Si-doped InGaZnO₄ (R3m, 4% of In sites, 4.9×10²⁰ cm⁻³), crystalline, Ga and Zn in distinct layers, ordered neutral dopants, lattice constants fixed at pristine r2SCAN values, SOC neglected by TASK on r²SCAN geometries (remark: the same calculation in HSE06 missed its lab check) => rise of the absorption edge (undoped host with as many electrons in rigid bands) 0.721 eV, optical effective mass (undoped host with as many electrons in rigid bands) 0.369 m_e, unscreened plasma energy (undoped host with as many electrons in rigid bands) 1.35 eV
a-InGaZnO₄, O atom (bonded to 2 In, 1 Ga and 1 Zn; 3.34 Å from the defect) at an O vacancy holding one H (charge +1; as H on metal; the missing O was bonded to 1 In, 1 Ga and 1 Zn; nearest metals Ga at 2.0 Å, In at 2.3 Å, Zn at 2.5 Å, Ga at 2.8 Å and Ga at 3.2 Å) by r2SCAN (remark: not checked against measurements; a learned potential made the glass; without the cell's charged background, about 0.2 eV higher per unit of positive charge; with the core hole its sign may differ) => initial-state O 1s binding-energy shift (relative to its element's mean in the defect-free film) 0.07 eV, initial-state O 1s binding-energy shift (relative to the same atom without the defect) 0.17 eV
CF₃CHO* dissociation to CF₃CO* + H* at the (0001) surface of ruthenium by harmonic transition-state theory on r²SCAN+rVV10//rev-vdW-DF2 (remark: the same calculation in rev-vdW-DF2 missed its lab check on barriers) => log10 of the forward rate constant in s⁻¹ (200 °C) 12.0, log10 of the forward rate constant in s⁻¹ (300 °C) 12.3, log10 of the forward rate constant in s⁻¹ (400 °C) 12.5, log10 of the backward rate constant in s⁻¹ (300 °C, per site at unit coverages) 7.6, log10 of the reaction probability per collision from the gas (300 °C) 0.0
amorphous phase of In-Ga-Zn-O with 4:1:1 cation stoichiometry, O atom (bonded to 3 In and 1 Zn at 2.01 to 2.27 Å), defect-free, melt-quenched sample 2 by LAK on r²SCAN geometries (remark: such values missed their lab check; a learned potential made the glass) => quadrupole coupling C_Q of ¹⁷O -1.20 MHz
Ta₂O₅ (amorphous), reaction Ta-O + H2 → Ta-H + H-O of one molecule with one Ta-O bond, one representative site, d(Ta–O) = 1.95 Å, ∠Ta–O–Ta = 145°, attacked Ta bound to 6 O, leaving O to 2 Ta by transition-state theory on r²SCAN+rVV10 (remark: not checked against measurements; a learned potential made the glass; other bonds change too; reducing the cations instead may be far more favourable; the attacked bond doesn't fully break; a higher saddle may lie on the way; the search may have missed a lower form; no tunnelling or back reaction) => log10 of the prefactor in s⁻¹ (including the zero-point term, 25 °C) 13.1, log10 of the prefactor in s⁻¹ (including the zero-point term, 400 °C) 12.6, log10 of the prefactor in s⁻¹ (including the zero-point term, 900 °C) 12.4
N₂H₄* + Br* → NH₂NH* + HBr* step on the (100) surface of TiN with mixed N/Ti termination by optB88-vdW//rev-vdW-DF2 (remark: the same calculation in rev-vdW-DF2 missed its lab check; freeing the products takes more than this barrier; a lower minimum lies just before the saddle; only an estimate, as no saddle converged; a reactant or product has no intact minimum) => activation barrier from the separately adsorbed reactants 1.50 eV
the aqueous cleavage of the Hf-O bond of HfF3-OSi(OH)3 (a cluster model of a silicate of Hf) by H2O2 (keeping its O-O bond), 3 further explicit waters, etchant at 1 mol/L, a path on which the metal first binds the new group by B3LYP-D4/C-PCM (remark: this method missed its lab check; the metal has fewer neighbors than in many solids, so may react far more easily than its film; the metal may hold too few waters; ωB97M-V's barriers on metals are below measured ones; forms with a further bridge, which can be much lower, were left out) => Gibbs energy rise at 25 °C (between the two points that set ωB97M-V's barrier) 68.9 kJ/mol
gas-phase electron-impact dissociative ionization TiCl + e⁻ → Ti⁺ + Cl + 2e⁻ by ωB97M-V//ωB97X-D3(BJ) (remark: not checked against measurements; unsure, as CCSD(T) disagrees) => thermochemical threshold energy at 0 K 10.93 eV
unsupported (100) nanosheet comprising 8 cationic layers of t-HfO₂ (P42/nmc), planes indexed in a 3.6 × 3.6 × 5.2 Å lattice, strained by +3% along both in-plane axes, bare surfaces by r²SCAN on r²SCAN+rVV10 geometries (remark: not checked against measurements) => energy of the equally strained crystal that it was cut from relative to the bulk monoclinic (P21/c) phase without strain 186.1 meV per cation
clean Si(100)-p(2×2) buckled-dimer surface after addition of 0.8 HCl per nm², recoil ejection of Cl from the surface, outermost Cl atom with 1 Cl-Si bond to the surface, recoil along the outward surface normal, 1.18 nm² cell, 0 K by r2SCAN => length of its Cl-Si bond to the surface (before the kick) 2.08 Å, Bader charge of the kicked Cl (before the kick) -0.76 e
h-BN-like ZnO with 33.3% Mg substitution on the cation sublattice, layers constrained to be planar, lattice-matched in plane to wurtzite (0001), biaxially strained by +2%, one SQS supercell (Zn₃₂Mg₁₆O₄₈) by r²SCAN+rVV10 => effective coordination number of Zn 3.7, mean bond length of Zn 1.941 Å, effective coordination number of Mg 4.2, mean bond length of Mg 1.961 Å, effective coordination number of O 3.8, mean bond length of O 1.949 Å
isolated neutral N–Sb atom pair, zero of energy at infinitely separated atoms, lowest electronic state obtained by scalar-relativistic Hartree-Fock (remark: not checked against measurements) => interaction energy (1 Å apart) 67.86 eV, interaction energy (1.1 Å apart) 43.33 eV, interaction energy (1.2 Å apart) 26.36 eV, interaction energy (1.3 Å apart) 15.40 eV, interaction energy (1.4 Å apart) 8.621 eV, interaction energy (1.5 Å apart) 4.594 eV
O vacancy holding one H in amorphous In-Ga oxide (In:Ga = 1:1), q = +1, d(H–In) = 1.91, 2.13, 2.44 Å, shortest d(H–O) = 2.61 Å by r2SCAN (remark: a learned potential made the glass; this method's wavenumbers just missed their lab check) => highest harmonic wavenumber of H 1294 cm-1, Bader charge of H -0.49 e
bulk LaF3 (P-3c1), etch reaction LaF3(s) + 3 CH4(g) → La(CH3)3(g) + 3 HF(g) by HSE06-D3(BJ)//r²SCAN+rVV10 (remark: only r2SCAN+rVV10 has a lab check's verdict) => overall reaction energy per atom removed 12.61 eV
CH2CC(O)CHCCC adsorbed on Ir(211) by rev-vdW-DF2 (remark: this method missed its lab check) => formation energy (against CH4(g), H2O(g) and H2(g)) 7.94 eV
the reaction Ta(CH3O)(NH3)* → Ta(CH3OH)(NH2)* on N-terminated ε-TaN(10-11) by harmonic transition-state theory on RPBE//rev-vdW-DF2 => log10 of the forward rate constant in s⁻¹ (200 °C) 0.2, log10 of the forward rate constant in s⁻¹ (300 °C) 2.2, log10 of the forward rate constant in s⁻¹ (400 °C) 3.7, log10 of the backward rate constant in s⁻¹ (300 °C) 9.5
bare Mo(110), surface Mo atom (bonded to H and 10 Mo, and to C of the adsorbate; level with the adsorbate-free surface's top heavy atom; one of 4 alike) beside intact adsorbed HfCp2Me2, coverage 0.89 per nm² by r²SCAN+rVV10 (remark: partly dissociated, with a bond stretched by over 18%; at best metastable, as a reacted form is lower) => bond length Mo-H 2.02 Å, shortest bond length Mo-Mo 2.66 Å, longest bond length Mo-Mo 3.17 Å, bond length Mo-C (to the adsorbate) 2.45 Å
amorphous SiO2 with 4.1 OH per nm², reaction O-[C3H9Si]* + MoCp2H2 → O-MoH(C5H5)2* + [C3H9Si]H (MoCp2H2 = bis(cyclopentadienyl)dihydridomolybdenum) at a full inhibitor layer of (dimethylamino)trimethylsilane (bound by SiMe3(NMe2) + H* → SiC3H9* + C2H7N; 2.8 per nm²), less one molecule per cell,, 1.45 nm² cell by HSE06-D3(BJ)//r²SCAN+rVV10 (remark: not checked against measurements; from a constrained structure, not a true saddle; one patch of a glass that a learned potential made; the slab has a lower form) => transition-state energy (relative to the separated reactants) 2.65 eV, activation barrier (from the adsorbed state) 3.46 eV
β-gallium oxide, point defect Au(Ga), octahedrally coordinated Ga site, q = +2 by r2SCAN => distance from Au to O (the nearest O) 1.99 Å, stretching force constant between Au and O (the nearest O) 15.3 eV/Å², distance from Au to O (the 2nd to 4th nearest O) 2.00 Å, stretching force constant between Au and O (the 2nd to 4th nearest O) 14.2 eV/Å², distance from Au to O (the 5th to 6th nearest O) 2.03 Å, stretching force constant between Au and O (the 5th to 6th nearest O) 12.1 eV/Å²
gas-phase ion-pair formation e⁻ + ZrCp(OH)2 → ZrCp(OH)⁺ + OH⁻ + e⁻ by PBE0-D3(BJ)//ωB97X-D3(BJ) (remark: not checked against measurements) => thermochemical threshold energy at 0 K 9.48 eV
one Sb atom on free-standing monolayer 1H-TaS2 with one S vacancy in the upper face, where it lands from below by rev-vdW-DF2 => Bader charge of Sb 0.64 e, Hirshfeld moment of Sb 0.00 μB, net spin moment 0 μB, shortest Sb-S distance 2.53 Å, shortest Sb-Ta distance 2.93 Å
hydroxylated α-Al₂O₃(0001) surface with 15.3 bridging OH groups per nm², band of the symmetric Mo-F stretch of F bonded to Mo (mixed with the bend of OH bonded to two Al; one mode per cell) at the reacting site after the step O-MoF5* + H2O → O-MoF4(OH)* + HF (earlier: MoF6 binds at O-H and loses F as HF), slab model with a cell area of 1.4 nm² by PBEsol (remark: the product may have lower forms) => mean length of the stretching bonds 1.895 Å
homogeneous gas-phase silylation step MoCl₄ + SiH₄ → Mo(SiH₃)Cl₃ + HCl by transition-state theory with Eckart tunneling on r²SCAN-D4//ωB97X-D3(BJ) (remark: not checked against measurements) => log10 of the rate constant in cm³ molecule⁻¹ s⁻¹ (100 °C, high-pressure limit) -29.4, log10 of the rate constant in cm³ molecule⁻¹ s⁻¹ (200 °C, high-pressure limit) -25.8, log10 of the rate constant in cm³ molecule⁻¹ s⁻¹ (300 °C, high-pressure limit) -23.3, log10 of the rate constant in cm³ molecule⁻¹ s⁻¹ (400 °C, high-pressure limit) -21.6
diamond (carbon), point defect O(C) by r²SCAN with HSE06 band edges (remark: a lower state may be missing) => zero phonon line (electron capture at charge +1) 3.19 eV, relaxation energy (electron capture at charge +1) 1.17 eV, mean phonon energy (electron capture at charge +1) 55 meV, lower bound on the Huang Rhys factor (electron capture at charge +1) 21.3, classical barrier to nonradiative capture (electron capture at charge +1) 0.87 eV, emission width at 300 K (electron capture at charge +1) 0.67 eV